Calculated properties

r2SCAN run on hexagonal dipalladium silicide (P-62m), Os hopping between interstitial positions (remark: not checked against measurements) finished: true interstitial energy above the ground-state configuration on a host lattice site = 0.33 eV